Simulation summary

Within r2SCAN-D4//rev-vdW-DF2, the sublimation Zn2(C10H24N3O)2(Me)2(s) → Zn2(C10H24N3O)2(Me)2(g) (C10H24N3O has SMILES CN(C)CC([O-])(CN(C)C)CN(C)C) (molecular crystal, space group P21/c, 2 formula units per primitive cell) (remark: the same calculation in rev-vdW-DF2 missed its lab check on differences between like compounds) is found to have a ΔE_sub (static, no vibrations) of 150.0 kJ mol⁻¹, a heat of sublimation at 298 K of 147.2 kJ mol⁻¹ and a ΔE_disp (D4 part of the static sublimation energy) of 102.0 kJ mol⁻¹.
Within DD-r2SCAN, a Hg atom occupying a Hf lattice site in monoclinic HfO2 (P2_1/c) (in its lowest form at each charge) (remark: not checked against measurements) is found to have a relaxation volume ΔV_rel of the 0 charge state of 9.6 Å^3, a slope of the defect formation energy versus biaxial strain in the (001) plane (tensile positive) for charge state 0 of -226 meV/% and a strain derivative of the defect formation energy under uniaxial tension along [100], charge state 0 of -101 meV/%.
Within RPA@PBEsol//r2SCAN+rVV10, the Mo(CO)6 adsorption complex on clean Cu(111) (coverage 1.14 per nm², intact) (remark: not checked against measurements; at best metastable, as a reacted form is lower in r2SCAN+rVV10) is found to have an E_slab+ads − E_slab − E_ads,free of -0.32 eV.
interstitial F in amorphous InGaZnO4 (cooled at 270 K/ps) (Fermi level at the conduction band minimum, against ½F2) was studied in r2SCAN (remark: a learned potential made the glass; not checked against measurements), where its σ of the defect formation energy E^f over all sampled sites for q = -1 equals 0.24 eV.
The reaction SiH2Br2(g) → SiH2Br* + Br* (dissociative adsorption; the two halves go to the two atoms of one dimer) at whichever two nearby dimer atoms give the lowest path (bare Si and bare Si) on bare Si(001)-2×1 surface (2.36 nm² cell) was studied in r2SCAN+rVV10 (remark: this method missed its lab check on barriers), where its ΔE‡ (from the adsorbed state) equals 0.04 eV, its relative energy of the transition state (zero = separated reactants) equals -0.54 eV and its Ea,rev equals 2.04 eV.
gaseous Ru(allyl)Br(CO)3 (name: (allyl)bromotricarbonylruthenium) was studied in ωB97M-V//ωB97X-D3(BJ), where its change in cation energy upon geometry optimization from the neutral structure equals -0.62 eV.
Within RPBE, substitutional Ti at the Al site of the Σ5 (310)[001] symmetric tilt grain boundary in CsCl-type IrAl (one solute atom per 0.85 nm²) (remark: not checked against measurements) is found to have a Rice-Wang change in work of separation per solute atom, solute at its most stable site on either fracture surface (negative if embrittling) of -0.08 eV.
Within r2SCAN+rVV10, the etch step (*O)3SiH + HF(g) + HF(g) → (*O)2SiHF + *OH + HF(g) (HF breaking the Si-O back bond, with a second HF as the proton's relay) on α-cristobalite SiO2(101) with 4.9 Si-H per nm² (1.63 nm² cell) is found to have a length of the new silicon–fluorine bond in the reaction product of 1.59 Å and a length of the new oxygen–hydrogen bond in the reaction product of 0.96 Å.
A freestanding [100]-oriented nanowire, 1.3 nm in diameter, of Al3Sc (Pm-3m) (32 atoms per repeat, as Al24Sc8) was studied in RPBE on rescaled r2SCAN geometries (remark: this method missed its lab check on elements' work functions), where its Φ equals 3.75 eV.
the scission by HF(aq) with HCl(aq) of the Si–N bond in the Si(NHSiH3)2F-NHSiH3 cluster model of SiN_x (3 further explicit waters, etchant at 1 mol/L, its parts already together, associative path) was studied in PBE0-D3(BJ)/SMD//B3LYP-D4 (remark: this method missed its lab check; ωB97M-V's Si-N barriers are far below those from measured etch rates), where its Gibbs free energy barrier at 25 °C (largest rise from the reactants or any preceding minimum) equals 42.6 kJ mol⁻¹ and its log10 of the Eyring rate constant per bond (s⁻¹) at 25 °C and 1 M preassociated etchant equals 5.3.
Within HSE06, wurtzite AlN with Mg on 8.33% of the cation sites and Ti on 8.33% of the cation sites (stress-free, one quasi-random Al40Mg4Ti4N48 cell) is found to have an ε11^S (static, ⊥ c) of 8.48 and an ε33^S (static) of 10.87.
An O atom (bonded to 1 In and 2 Zn; 3.67 Å from the defect) at interstitial H (charge -1; as a hydroxyl; nearest metals Zn at 2.4 Å, Zn at 2.5 Å, In at 2.6 Å, Zn at 2.7 Å and In at 2.9 Å) in amorphous In-Zn oxide (In:Zn = 1:5) was studied in HSE06 on r2SCAN geometries (remark: such values missed their lab check; a learned potential made the glass; it may ionize in a larger cell; metals trap two of the electrons, and in HSE06 such forms are almost never as stable as charge +1), where its ¹⁷O quadrupolar coupling constant C_Q equals 3.93 MHz.
A recoiling As atom in GaAs (F-43m) (bonded to 4 Ga, 144-atom cell at 0 K, kicked about 3° off [-1-1-1], 3° from pointing at a bonded neighbour, on a line that passes 0.1 Å from the Ga atom 2.5 Å ahead, one trajectory after a recoil of 10.9 eV) was studied in r2SCAN (remark: not checked against measurements), where its excess potential energy ΔE_pot over the pristine lattice at the trajectory's highest-energy snapshot equals 8.94 eV.
Within PBE0-D3(BJ), gaseous SiMe3(CH2tBu) is found to have a total dipole moment of 0.04 D, an energy of the highest-lying occupied molecular orbital of -7.77 eV, a theoretical H-L gap of 7.49 eV, a ZPE correction to the electronic energy of 684.6 kJ mol⁻¹, a standard molar entropy at 298 K of 476 J/(mol K) and a harmonic vibrational frequency of the most intense IR band of 856 cm⁻¹.
Within RPBE//rev-vdW-DF2, the elementary step SiH4* → SiH3* + H* on Si-covered Mo(110) with 10.7 preadsorbed Si atoms per nm² (1.12 nm² cell) (remark: not checked against measurements) is found to have a surface reaction energy ΔE, each adsorbate in its own cell of -0.99 eV.
Within r2SCAN, an O atom (bonded to 2 In, 1 Ga and 1 Zn; 3.22 Å from the defect) at an O vacancy (charge +2; the missing O was bonded to 2 In, 1 Ga and 1 Zn; nearest metals In at 2.3 Å, In at 2.3 Å, Zn at 2.5 Å, Ga at 2.9 Å and In at 3.3 Å) in amorphous InGaZnO_x (In/Ga/Zn molar ratio 5/1/3) (remark: such values missed their lab check; a learned potential made the glass; the structure isn't a minimum in HSE06; includes a lasting rearrangement of the glass) is found to have a ¹⁷O quadrupolar coupling constant C_Q of 2.70 MHz and a quadrupolar asymmetry parameter ηQ of 0.68.
Within r2SCAN+rVV10, polar orthorhombic (Pca21) ZrO2 with Ba on 6.25% of the cation sites and compensating vacancies on 3.12% of the O sites ((001) film at +2% biaxial strain, one quasi-random Zr30Ba2O62 cell, single domain, axis 1 the long one and 3 along the polarization as counted from fluorite) (remark: not checked against measurements) is found to have an elastic constant C11 of 223 GPa, an elastic constant C22 of 283 GPa, an elastic constant C33 of 296 GPa, an elastic constant C23 of 82 GPa, an elastic constant C13 of 61 GPa and an elastic constant C12 of 54 GPa.
Within rev-vdW-DF2, CH3N(CH3)CH2CH adspecies on the Si termination of CoSi2(111) is found to have a nearest surface Si distance from adsorbate C of 1.86 Å, a nearest surface Co distance from adsorbate C of 2.08 Å, a nearest surface Si distance from adsorbate N of 2.02 Å, a r(C–C) within the adsorbate of 1.51 Å and a maximum C–N bond distance in the adsorbate of 1.51 Å.
Within LAK, TlBi2 (P6/mmm) (r2SCAN structure) (remark: without dispersion, so weakly bound layers or chains may lie too far apart; the lattice has imaginary phonons at 295 K in one or more functionals) is found to have a product of bulk resistivity and electron mean free path for current along a, with constant mean free path of 12.1 ×10⁻¹⁶ Ω m², a product of bulk resistivity and electron mean free path for current along c, with constant mean free path of 8.48 ×10⁻¹⁶ Ω m² and a ρ·λ (constant-MFP model, with ρ taken as 3/Tr σ) of 10.6 ×10⁻¹⁶ Ω m².
Within ωB97X-D3(BJ), gaseous Si(O)H(OH) (name: hydrido(hydroxo)oxosilicon) is found to have a Hirshfeld partial charge on silicon of 0.60 e, a Hirshfeld charge q of the O atom bonded only to the central Si of -0.48 e, a Hirshfeld charge q of the H atom bonded only to the central Si of -0.03 e and a Hirshfeld partial charge of the OH fragment of -0.09 e.
Within r2SCAN-D4//ωB97X-D3(BJ), gaseous GaMe2(Me-amd) (name: (N,N'-dimethylacetamidinato)dimethylgallium) (remark: not checked against measurements) is found to have a vertical ionization energy of 7.48 eV and an adiabatic ionisation energy of 7.18 eV.
The etch step (*Ge)(*GeCl)(*Si)SiCl + Cl2(g) → (*Ge)(*Si)SiCl2 + *GeCl2 (Cl2 breaking the Si-Ge dimer bond) on Si0.5Ge0.5(100)-(2×1), with one Cl on each dimer atom (1.22 nm² cell) was studied in r2SCAN+rVV10 (remark: one random arrangement of the alloy), where its r(Si–Cl) for the newly formed bond, product equals 2.09 Å and its r(Ge–Cl) for the newly formed bond, product equals 2.25 Å.
near-interfacial V_O defect containing 2 added F atoms, a-Al2O3 on a-InGaZn4O7 (0.2 Å into the amorphous Al2O3 from interface 1) was studied in HISS (remark: one site in one model; a metastable level in HSE06; the same calculation in HSE06 missed its lab check), where its (+2/+1) charge transition level above the a-InGaZn4O7 VBM equals 1.13 eV and its (+1/0) charge transition level above the a-InGaZn4O7 VBM equals 1.06 eV.
Within PBE0-D3(BJ)//ωB97X-D3(BJ), the Br-loss channel forming SiHCl⁻ in DEA to gaseous SiHClBr (remark: not checked against measurements) is found to have a minimum energy thermochemically required for the reaction at 0 K of 1.58 eV.